DFT results

formula  case  method  remark  result
bare Ru(0001) surface  band of the symmetric N-C stretch of CH3 bonded to N (one mode per cell) at the reacting site before the step SiMe3* → SiMe2* + Me* (earlier: SiMe3(NMe2) dissociates at its bond to NMe2), 1.0 nm² cell  r²SCAN+rVV10  -  average interatomic distance in the bonds that stretch 1.462 angstrom; interatomic force constant along the bond axis, from the Cartesian Hessian 18.5 eV/Å²
α-cristobalite SiO2(101) surface with 4.9 single silanol groups per nm²  band of the Si-O stretch of OH bonded to Si (mixed with the motion of the slab's own bonds; 3 modes per cell) at the reacting site before the step O-HfBr3* + H2O → O-HfBr2(OH)* + HBr (earlier: HfBr4 binds at O-H and loses Br as HBr), 1.6 nm² cell  r²SCAN+rVV10  -  average interatomic distance in the bonds that stretch 1.623 angstrom; interatomic force constant along the bond axis, from the Cartesian Hessian 27.3 eV/Å²; relative weight of the specified vibration in the band 65 %
a-InGaZnO4 surface at a coverage of 6.9 OH/nm²  band of the Ti-Cl stretch of Cl bonded to Ti (mixed with the Ti-O stretch of OH bonded to Ga and Ti; the higher in wavenumber of 2 such; one mode per cell) at the reacting site after the step O-H* + TiCl4 → O-TiCl3* + HCl, 1.2 nm² cell  r²SCAN+rVV10  one small patch, and a learned potential made the glass; the product may have lower forms  average interatomic distance in the bonds that stretch 2.231 angstrom; interatomic force constant along the bond axis, from the Cartesian Hessian 11.9 eV/Å²; relative weight of the specified vibration in the band 56 %
pristine m-HfO2(-111) surface  band of the antisymmetric N-C stretch of CH3 bonded to N (mixed with the rock of CH3 bonded to N; the lower in wavenumber of 2 such; one mode per cell) at the reacting site after the step SiMe2(NMe2)2 → SiMe2(NMe2)* + NMe2*, 1.3 nm² cell  PBEsol  the product may have lower forms  average interatomic distance in the bonds that stretch 1.472 angstrom